At the DFT (r2SCAN) level, the 121Sb Mössbauer spectrum of TaPd9Sb2 (space group P4/mmm) shows a chemical isomer shift of antimony with respect to InSb of 0.96 mm/s and a quadrupole coupling eQV_zz at the Sb site of 0.20 mm/s.

At the r2SCAN+rVV10 level, the 121Sb Mössbauer spectrum of Cs2RbSbBr6 (space group P21/c) shows a chemical isomer shift of antimony with respect to InSb of -9.88 mm/s, a quadrupole coupling eQV_zz at the Sb site of 0.49 mm/s, an EFG tensor eigenvalue V_zz for Sb of -1.12 ×10²¹ V/m² and an electric field gradient asymmetry η at the antimony nucleus of 0.82.

According to r2SCAN+rVV10, 121Sb Mössbauer spectroscopy of CaHfSb (calcium hafnium antimonide) (space group P4/nmm) has a chemical isomer shift of antimony with respect to InSb of 2.02 mm/s, a quadrupole coupling eQV_zz at the Sb site of -0.95 mm/s, an EFG tensor eigenvalue V_zz for Sb of 2.16 ×10²¹ V/m² and an electric field gradient asymmetry η at the antimony nucleus of 0.00.

According to DFT (r2SCAN), the 121Sb Mössbauer spectrum of InSbO4 (space group P21/c) has a chemical isomer shift of antimony with respect to InSb of 8.25 mm/s, a quadrupole coupling eQV_zz at the Sb site of 5.48 mm/s, an EFG tensor eigenvalue V_zz for Sb of -12.5 ×10²¹ V/m² and an electric field gradient asymmetry η at the antimony nucleus of 0.26.

At the DFT (r2SCAN) level, 121Sb Mössbauer spectroscopy of NbInSb (niobium indium antimonide) (space group Fddd) shows a chemical isomer shift of antimony with respect to InSb of 0.13 mm/s, a quadrupole coupling eQV_zz at the Sb site of 7.26 mm/s, an EFG tensor eigenvalue V_zz for Sb of -16.6 ×10²¹ V/m² and an electric field gradient asymmetry η at the antimony nucleus of 0.97.

At the r2SCAN+rVV10 level, 121Sb Mössbauer spectroscopy of Ba₂SrSb₂ (barium strontium antimonide) (space group P4/mbm) shows a chemical isomer shift of antimony with respect to InSb of 0.99 mm/s, a quadrupole coupling eQV_zz at the Sb site of 4.63 mm/s, an EFG tensor eigenvalue V_zz for Sb of -10.6 ×10²¹ V/m² and an electric field gradient asymmetry η at the antimony nucleus of 0.16.

At the DFT (r2SCAN) level, 121Sb Mössbauer spectroscopy of TiAlSb (titanium aluminum antimonide) (space group I4/mmm) shows a chemical isomer shift of antimony with respect to InSb of 1.13 mm/s, a quadrupole coupling eQV_zz at the Sb site of 5.35 mm/s, an EFG tensor eigenvalue V_zz for Sb of -12.2 ×10²¹ V/m² and an electric field gradient asymmetry η at the antimony nucleus of 0.00.

At the DFT (r2SCAN) level, 121Sb Mössbauer spectroscopy of Hf₂Ni₂Sb (hafnium nickel antimonide) (space group P4/mbm) shows a chemical isomer shift of antimony with respect to InSb of 2.76 mm/s, a quadrupole coupling eQV_zz at the Sb site of 3.98 mm/s, an EFG tensor eigenvalue V_zz for Sb of -9.09 ×10²¹ V/m² and an electric field gradient asymmetry η at the antimony nucleus of 0.00.

At the DFT (r2SCAN) level, the 121Sb Mössbauer spectrum of Mg2Au8Sb (space group C2/m) shows a chemical isomer shift of antimony with respect to InSb of -3.48 mm/s, a quadrupole coupling eQV_zz at the Sb site of -2.74 mm/s, an EFG tensor eigenvalue V_zz for Sb of 6.25 ×10²¹ V/m² and an electric field gradient asymmetry η at the antimony nucleus of 0.77.

At the r2SCAN+rVV10 level, the 121Sb Mössbauer spectrum of Ba2SbCl (space group Pnma) shows a chemical isomer shift of antimony with respect to InSb of 1.22 mm/s, a quadrupole coupling eQV_zz at the Sb site of 1.75 mm/s, an EFG tensor eigenvalue V_zz for Sb of -3.99 ×10²¹ V/m² and an electric field gradient asymmetry η at the antimony nucleus of 0.78.

At the r2SCAN+rVV10 level, 121Sb Mössbauer spectroscopy of Sr₃GaSb (strontium gallium antimonide) (space group C2/m) shows a chemical isomer shift of antimony with respect to InSb of 1.22 mm/s, a quadrupole coupling eQV_zz at the Sb site of -3.06 mm/s, an EFG tensor eigenvalue V_zz for Sb of 6.98 ×10²¹ V/m² and an electric field gradient asymmetry η at the antimony nucleus of 0.39.

According to r2SCAN+rVV10, 121Sb Mössbauer spectroscopy of Tl₂USb₂S₆ (space group P1̄) has a chemical isomer shift of antimony with respect to InSb of -5.94 mm/s, a quadrupole coupling eQV_zz at the Sb site of 8.01 mm/s, an EFG tensor eigenvalue V_zz for Sb of -18.3 ×10²¹ V/m² and an electric field gradient asymmetry η at the antimony nucleus of 0.17.